Computed values

Task: estimate the DFT (r2SCAN) result for the neutral Au vacancy (V_Au) in AuAgBaS₂ (C2/m) (30-atom cell, from the pure elements).
Answer: E_form 1.05 eV

Q: What does SevenNet-l3i5 (machine-learned potential) give for a neutral Pd antisite on the Mg site (Pd_Mg) in ZnPd₄Ti₂Mg (R3̄m) (32-atom cell, from the pure elements)?
A: The E_form is 0.30 eV.

Task: estimate the DFT-PBEsol result for the neutral Cd vacancy (V_Cd) (site 1 of 6) in Cd₈S₅SeTe₂ (Pmm2) (32-atom cell, from the pure elements) (remark: doubtful).
Answer: E_form 2.60 eV

Task: estimate the DFT (LDA) result for a neutral Ni vacancy (12-fold site) in Ni2Si (Pmmn) (36-atom cell, Si-rich) (remark: doubtful: it includes the strain energy of another functional's geometry).
Answer: E_form 0.52 eV

Q: What does DFT-PBEsol give for the neutral O vacancy (V_O) in AlLa₂SrO (P4/mmm) (30-atom cell, from the pure elements)?
A: The E_form is 7.07 eV.

Task: estimate the DFT (r2SCAN) result for the neutral In vacancy (V_In) (next to 4 As) in GaIn₅P₄As₂ (P4̄m2) (24-atom cell, from the pure elements).
Answer: E_form 3.94 eV

Task: estimate the WC result for the neutral N vacancy (V_N) (next to 4 In) in ordered In₀.₇₅Al₀.₂₅N (Pmm2) (32-atom cell, from the pure elements) (remark: doubtful: it includes the strain energy of another functional's geometry).
Answer: E_form 1.75 eV

Q: What does DFT-PBEsol give for a neutral Cd vacancy (site 1 of 2) in MgCd3O4 (Cmmm) (32-atom cell, from the pure elements)?
A: The E_form is 3.12 eV.

Task: estimate the PET-OMat-S (machine-learned potential) result for a neutral Pt-on-Ni antisite in CoPtNi2Al4 (I4/mmm) (32-atom cell, from the pure elements).
Answer: E_form -0.66 eV

Task: estimate the OFR2 result for a neutral Nb-on-W antisite in Nb2WMo3 (Cmmm) (36-atom cell, from the pure elements) (remark: doubtful: it includes the strain energy of another functional's geometry).
Answer: E_form -0.20 eV

Q: What does DFT-PBEsol give for a neutral Ni antisite on the Pt site (Ni_Pt) in ZnNiPtHf (I4̄m2) (32-atom cell, from the pure elements)?
A: The E_form is 1.17 eV.

Q: What does DFT-PBEsol give for the neutral S vacancy (V_S) (site 2 of 2) in Sc₈CS₄ (R3̄m) (26-atom cell, from the pure elements)?
A: The E_form is 4.72 eV.

Q: What does AM05 give for a neutral Au-on-Pd antisite in ScPdAuZn (F-43m) (32-atom cell, from the pure elements) (remark: doubtful: it includes the strain energy of another functional's geometry)?
A: The E_form is 0.24 eV.

Q: What does DFT-PBEsol give for the neutral Se vacancy (V_Se) in a sheet of PdSeO₃ (palladium selenite) (40-atom cell, from the pure elements)?
A: The E_form is 2.99 eV.

Task: estimate the r2SCAN+rVV10 result for a neutral Co antisite on the Ta site (Co_Ta) in Al₄Co₂TaTi (Pmm2) (32-atom cell, from the pure elements).
Answer: E_form 0.05 eV

Task: estimate the PET-OMAD-S (machine-learned potential) result for a neutral Zr antisite on the Pt site (Zr_Pt) (next to 4 Mg and 4 Zr) in Pt₃ZrMg₂ (P3̄m1) (36-atom cell, from the pure elements).
Answer: E_form 2.40 eV

Task: estimate the MACE-MPA-0 (machine-learned potential) result for the neutral Ge vacancy (V_Ge) (site 5 of 8) in ordered Sn₀.₄₃₇₅Si₀.₀₆₂₅Ge₀.₅ (Cm) (48-atom cell, from the pure elements) (remark: doubtful: a label or description may not fit the structure that was computed).
Answer: E_form 0.01 eV

Task: estimate the DFT (LDA) result for a neutral Mo antisite on the Zn site (Mo_Zn) in Zn₃Mo (Pm3̄m) (32-atom cell, Zn-rich) (remark: doubtful: it includes the strain energy of another functional's geometry).
Answer: E_form 1.64 eV

Q: What does hybrid DFT (HSE06) give for a neutral Cs-on-K antisite in CsK2Br3 (Immm) (30-atom cell, from the pure elements)?
A: The E_form is -0.04 eV.

Task: estimate the DFT-PBEsol result for the neutral Co vacancy (V_Co) in CoSrGe₂ (R3̄m) (32-atom cell, from the pure elements).
Answer: E_form 0.90 eV

Task: estimate the r2SCAN+rVV10 result for a neutral Zn antisite on the Al site (Zn_Al) (site 2 of 2) in Al₄ZnGeN₆ (Cm) (36-atom cell, from the pure elements) (remark: doubtful: it includes the strain energy of another functional's geometry).
Answer: E_form 4.65 eV

Q: What does DFT (LDA) give for the neutral I vacancy (V_I) (site 3 of 4) in ZrI₄ (zirconium tetraiodide) (C2/c) (40-atom cell, Zr-rich) (remark: doubtful: it includes the strain energy of another functional's geometry)?
A: The E_form is 1.47 eV.

Q: What does DFT (r2SCAN) give for the neutral Al vacancy (V_Al) (next to 6 Al, 3 Co and 3 Ni) in Al₃NiCo₂ (P3m1) (54-atom cell, from the pure elements)?
A: The E_form is 1.72 eV.

Task: estimate the DFT (r2SCAN) result for the neutral Pt vacancy (V_Pt) (site 5 of 5) in BiPt₁₂Mg₃ (P4/mmm) (32-atom cell, from the pure elements).
Answer: E_form 0.66 eV